First-principles data

PBEsol on HSE06 geometries predicts that the vacancy-Si pair (v(O)–Si(Y)) in cubic Y2O3 (#206) (charge +2, spin 1/2, on the Y site with 6 O at a mean 2.28 Å, about C1 symmetry, nucleus: Y with 5 O at 2.20 to 2.51 Å, 4.01 Å from the atom with the most spin) (remark: hardly checked against measurements for such a metal; the orbital term is left out, and may be large; the isotropic part lacks core polarization) has a ⁸⁹Y isotropic hyperfine coupling constant of -68.4 MHz and an anisotropic ⁸⁹Y hyperfine parameter b (A∥ = a + 2b) of -4.93 MHz.